Calculated properties

When Bi on Al's site in Ga3AlP4 [P-43m] (an ordered alloy, with the pure elements as reservoirs) is calculated with r²SCAN with HSE06 band edges (remark: not checked against measurements), the ΔHf (EF = E_VBM + Eg/2) is 3.61 eV and the defect charge state q (EF at midgap) is 1 e.

When Pb on In's site in InAlP2 [P-4m2] (with the pure elements as reservoirs) is calculated with HSE06 (remark: not checked against measurements), the ΔHf (EF = E_VBM + Eg/2) is 1.58 eV, the defect charge state q (EF at midgap) is 1 e, the E_form at the VBM (q = +1) is 0.45 eV, the E_form at the VBM (q = 0) is 1.95 eV and the E_form at the VBM (q = -1) is 3.80 eV.